Simulation summary

Y4Mg5Ag [C2/m] by r2SCAN meta-GGA => stiffness coefficient c11 68.9 GPa, stiffness coefficient c12 39.0 GPa, stiffness coefficient c13 30.5 GPa, stiffness coefficient c22 91.3 GPa, stiffness coefficient c23 14.0 GPa, stiffness coefficient c33 90.6 GPa
NiAs-type CrTe [P63/mmc, #194] by r2SCAN meta-GGA => stiffness coefficient c11 91.4 GPa, stiffness coefficient c12 59.1 GPa, stiffness coefficient c13 47.4 GPa, stiffness coefficient c33 98.3 GPa, stiffness coefficient c44 22.5 GPa
Fe8Al2Si [C2/m, #12] by r2SCAN meta-GGA => stiffness coefficient c46 53.3 GPa
NH4Zn4(NH3)(PO4)3 [P-1] by r2SCAN meta-GGA => stiffness coefficient c44 20.7 GPa, stiffness coefficient c55 23.1 GPa, stiffness coefficient c66 14.5 GPa, stiffness coefficient c14 2.6 GPa, stiffness coefficient c15 -0.1 GPa, stiffness coefficient c16 2.3 GPa